Simulation summary

Q: What does DFT (PBEsol) give for MgNiCu (#74) (remark: without LO-TO splitting)?
A: The ω$_{max}$(Γ) is 338 cm^-1.

Task: estimate the DFT (PBEsol) result for SrAuSb (#187).
Answer: lowest zone-center optical phonon frequency (negative if imaginary) 22.64 cm^-1

Task: estimate the DFT (PBEsol) result for Ta$_{2}$CrMn$_{2}$Co (#12).
Answer: longitudinal sound speed in the polycrystalline material 5.747 km/s, shear sound speed (polycrystalline) 2.937 km/s and Debye temperature from elastic wave velocities 419.6 K

Task: estimate the mBEEF result for SrCuGe (P-6m2).
Answer: volume 23.8 Å³ per atom

Task: estimate the DFT (PBEsol) result for CuAgCdSnSSe$_{3}$ (#1).
Answer: shear sound speed (polycrystalline) 1.781 km/s and Debye temperature from elastic wave velocities 205.3 K

Task: estimate the SevenNet-l3i5 (machine-learned potential) result for YAuZn2Ga (I-4m2).
Answer: volume 19.1 Å³ per atom

Q: What does DFT (PBEsol) give for BeZnTeS (Pm)?
A: The Hill shear modulus is 36.75 GPa, the Hill-averaged Young's modulus is 93.18 GPa, the highest Γ-point phonon frequency of the simulation cell is 524.0 cm^-1, the ΔE$_{mix}$ vs. Pmn21 BeZnTe$_{2}$ and Pmn21 BeZnS$_{2}$ is 78.49 meV/atom, the ν (Hill average) is 0.268 and the longitudinal sound speed in the polycrystalline material is 4.940 km/s.

Q: What does r2SCAN meta-GGA give for Ba$_{2}$Au$_{2}$Zn (#71)?
A: The bulk resistivity at room temperature is 45.7 μΩ-cm.

Q: What does r2SCAN+rVV10 give for Sb2S2Te (R3m) (remark: without LO-TO splitting)?
A: The ω$_{max}$(Γ) is 251 cm^-1.

Task: estimate the HSE06 hybrid DFT result for InGaB2N4 (Amm2) (+3.6% uniaxial strain along [010]).
Answer: calculated VBM–CBM gap 3.07 eV

Task: estimate the DFT (PBEsol) result for In$_{4}$NAs$_{2}$P (#160).
Answer: volume 24.1 Å³ per atom

Task: estimate the BEEF-vdW result for Ag$_{5}$Ge (#12).
Answer: DOS within ~0.2 eV of E$_{F}$ 0.324 states/eV per atom

Q: What does HISS give for HfZr$_{2}$Ni (#123) (in the HfZr$_{2}$Pd lattice)?
A: The calculated VBM–CBM gap is 0.00 eV.

Q: What does r2SCAN+rVV10 give for In2TiAlSb2P2 (P1)?
A: The net spin moment is 0.12 μ_B/atom.

Q: What does AM05 give for ScAuO$_{2}$ (#194) (biaxial ε$_{∥}$ = -0.5%, (0001) plane)?
A: The electron effective mass m* is 0.58 mₑ.

Q: What does r2SCAN meta-GGA give for Mg$_{2}$SeTe (#122) (biaxial ε$_{∥}$ = -2.4%, (001) plane)?
A: The calculated direct band gap is 3.149 eV.